When the gas-phase dissociative electron attachment e⁻ + MoCp(NH2) → MoCp⁻ + NH2 is calculated with CCSD(T)//ωB97X-D3(BJ) (remark: not checked against measurements), the thermodynamic energy threshold E_thr at 0 K is 3.27 eV. When the gas-phase dissociative electron attachment e⁻ + MgMe(NH2) → MgMe + NH2⁻ is calculated with ωB97M-V//ωB97X-D3(BJ) (remark: not checked against measurements), the thermodynamic energy threshold E_thr at 0 K is 3.00 eV. When the gas-phase dissociative electron attachment e⁻ + Ir(EtCp)(CO)2 → Ir(CO)2⁻ + EtCp is calculated with B2GP-PLYP-D3(BJ)//ωB97X-D3(BJ) (remark: not checked against measurements), the thermodynamic energy threshold E_thr at 0 K is 2.08 eV. We ran B2GP-PLYP-D3(BJ)//ωB97X-D3(BJ) on O atom elimination upon electron attachment to isolated SeO2(OH)2 yielding SeO(OH)2⁻ as fragments held weakly together (remark: not checked against measurements) and found that its thermodynamic energy threshold E_thr at 0 K is 0.46 eV. We ran B2GP-PLYP-D3(BJ)//ωB97X-D3(BJ) on the gas-phase dissociative ionization e⁻ + SiMe2Br2 → SiMe2Br + Br⁺ + 2 e⁻ (remark: not checked against measurements) and found that its thermodynamic energy threshold E_thr at 0 K is 15.78 eV. When e + BOBr → Br + BO+ + 2e (dissociative ionization, gas phase) is calculated with B2GP-PLYP-D3(BJ)//ωB97X-D3(BJ) (remark: not checked against measurements), the thermodynamic energy threshold E_thr at 0 K is 17.39 eV. We ran B2GP-PLYP-D3(BJ)//ωB97X-D3(BJ) on the gas-phase ion-pair formation e⁻ + AlCl(NEt2) → AlCl⁻ + NEt2⁺ (rearranged) + e⁻ (remark: not checked against measurements) and found that its thermodynamic energy threshold E_thr at 0 K is 6.89 eV. When the gas-phase dissociative ionization e⁻ + TiCl2(NEtMe) → TiCl2 + NEtMe⁺ (rearranged) + 2 e⁻ is calculated with ωB97M-V//ωB97X-D3(BJ) (remark: not checked against measurements), the thermodynamic energy threshold E_thr at 0 K is 8.50 eV.